Simulation summary

PET-OMat-S (machine-learned potential) predicts that IrRu$_2$Ti$_4$ in P$\bar{1}$ has a polycrystalline transverse sound velocity of 3.100 km s⁻¹ and a Debye temperature from elastic constants of 418.4 K.
r²SCAN+SOC gives Hf substituting for Zr (site 1 of 2) in Zr3N2 in C2/m (1 in 21) a density of states within about 0.4 eV of the Fermi energy of 0.422 states/eV per atom.
SevenNet-0 (machine-learned potential) predicts that CdO$_3$Sr$_2$ in P$\bar{3}$m1 has a formation enthalpy of -2.18 eV/atom.
HSE12 gives Ge substituting for Ga (site 2 of 8) in Ga8P5As3 in P3m1 (1 in 24) (remark: doubtful) a total magnetization of the cell of 0.500 μB and a largest atomic spin magnetic moment of 0.061 μB.
HSE06 gives Ga$_2$MgO$_6$Sn in P$\bar{3}$m1 a calculated largest eigenvalue gap in the neighborhood of the Fermi level of 1.979 eV and a calculated E$_{LUMO}$ − E$_{HOMO}$ of 1.979 eV.
BEEF-vdW gives SeTe$_2$Zr$_3$ in Cmcm a density of states within about 0.4 eV of the Fermi energy of 0.484 states/eV per atom and a mixing energy relative to ZrTe and ZrSe in the P63/mmc structure of 33.19 meV per atom.
LDA (VWN) gives a sheet of HfScTe$_4$ in P2/m (number of layers: 2) a density of states within about 0.2 eV of the Fermi energy of 0.412 states/eV per atom.
PBEsol predicts that a neutral H vacancy in H$_2$Hf$_2$Pd in I4/mmm (simulation box of 25 atoms) has a density of states within about 0.4 eV of the Fermi energy of 0.600 states/eV per atom.
r2SCAN predicts that a neutral Br vacancy in YInSnBr6 in P312 (27-atom cell, from the pure elements) has an energy of formation of 3.23 eV.
HSE06+D3(BJ) predicts that S$_4$Se$_3$TeW$_4$ in Cm (remark: doubtful: it includes the strain energy of another functional's geometry) has a mixing energy relative to WSSe and WSTe in the P$\bar{6}$m2 structure of 1.951 meV per atom.
HSE06 gives CdCl$_6$SbTl in P312 a calculated largest eigenvalue gap in the neighborhood of the Fermi level of 3.762 eV and a calculated E$_{LUMO}$ − E$_{HOMO}$ of 3.762 eV.
PBEsol gives Co$_2$Nb in P6$_3$/mmc a formation enthalpy of -0.20 eV/atom. Measurements on Co2Nb (Fd-3m) find a formation enthalpy of -13.7 kcal/mol (298 K).
LDA gives a neutral Ga vacancy in BiGaO$_3$ in P2$_1$/c (simulation box of 40 atoms) a total magnetization of the cell of 1 μB and a largest atomic spin magnetic moment of 0.179 μB.
LDA gives neutral antisite Al on the Zr sublattice in Al$_2$PdPtZr$_2$ in P$\bar{6}$m2 (36-atom supercell, elemental reference states) (remark: doubtful: it includes the strain energy of another functional's geometry) an energy of formation of 0.90 eV.
HISS gives a (010)-oriented Bi$_3$Ni surface in Pnma (10.2 Å thick film) (remark: doubtful: it includes the strain energy of another functional's geometry) a surface formation energy of 0.47 J/m².
PBEsol predicts that the (100) surface of Mg2C3 in C2/m (18.6 Å film) has an electron affinity (EA) of 3.25 eV.